First-principles data

Calculations on InGa2AlO6 (R-3) (+0.75% biaxial strain in the (0001) plane) with r²SCAN yield a static dielectric constant of 14. Calculations on orthorhombic BaSi2 (Pnma, #62) (+0.8% isotropic strain within the (010) plane) with r²SCAN (remark: doubtful) yield a static dielectric constant of 17. Calculations on MgZnGeO4 (Imma) with r²SCAN yield a static dielectric constant of 10. Calculations on YAuO2 (R-3m, #166) with r²SCAN yield a static dielectric constant of 11. Calculations on sinoite (Si2N2O) (+3.38% shear deformation between [001] and [100]) with r²SCAN yield a static dielectric constant of 6. Experimentally, Si2N2O (Cmc21) has a static permittivity of 6.1 (ceramic, sintered with lithium oxide additive). Calculations on HgGaAlTe3Se (P1) with r²SCAN (remark: doubtful) yield a static dielectric constant of 13. Calculations on CdTiTeO6 (P312, #149) (using the MgTiTeO6 cell parameters) with GGA-PBEsol yield a static dielectric constant of 17. With r²SCAN, we obtain for K2TlInCl8 (I-4) (at 1 GPa) a static dielectric constant of 8. With r²SCAN, we obtain for MgSnO3 (Imma, #74) a static dielectric constant of 18. Experiment gives MgSnO3 (phase not stated) a static permittivity of 33 (ceramic, 293 K, at 1 MHz). Calculations on ordered ZnS0.4Se0.6 (Imm2, #44) (ε_[010] = +1.2%, uniaxial) with GGA-PBEsol yield a static dielectric constant of 10. With GGA-PBEsol, we obtain for Mg2ZrO4 (C2/m, #12) a static dielectric constant of 15. Calculations on pyrochlore-type In2Si2O7 with GGA-PBEsol yield a static dielectric constant of 19. With GGA-PBEsol, we obtain for ZnIn2SiN4 (I-42m, #121) (remark: doubtful) a static dielectric constant of 12. Calculations on Ba2CaB2O6 (C2/m, #12) with r²SCAN yield a static dielectric constant of 12. With r²SCAN, we obtain for ZrTi2Ni3Si3 (P3m1) (+3% biaxial strain in the (0001) plane) (remark: doubtful) a static dielectric constant of 27. With r2SCAN+D3(BJ), we obtain for Al3GaP2As2 (Amm2) (+1.6% uniaxial strain along [100]) a static dielectric constant of 10. With r²SCAN, we obtain for AlGa3P2Sb2 (C2, #5) (-1% isotropic strain within the (100) plane) a static dielectric constant of 13. Calculations on ordered Cs0.25K0.75H (I4/mmm, #139) (+0.8% isotropic strain within the (001) plane) with GGA-PBEsol yield a static dielectric constant of 13. Calculations on Al2Se5 (I4/m) with r²SCAN yield a static dielectric constant of 23. With r²SCAN, we obtain for 8H-SiC (pressurized to 4 GPa) a static dielectric constant of 10. When SiC (3C and 6H) at ambient pressure is measured, the static permittivity is 9.7. Calculations on CuPS3 (P4_2/mnm, #136) (uniaxially strained by +3.6% along [001], zero transverse strain) with r²SCAN yield a static dielectric constant of 9. With r²SCAN, we obtain for ZnTe (F-43m) (+4.5% shear strain between [001] and [110]) a static dielectric constant of 11. When unstrained ZnTe (zincblende, F-43m) is measured, the static permittivity is 10.1 (single crystal). With GGA-PBEsol, we obtain for YScO4 (Cm, #8) (under biaxial strain of +2% in the (010) plane, other dimensions fixed) a static dielectric constant of 15. Calculations on CsAgC2 (P42/mmc) with r²SCAN yield a static dielectric constant of 6.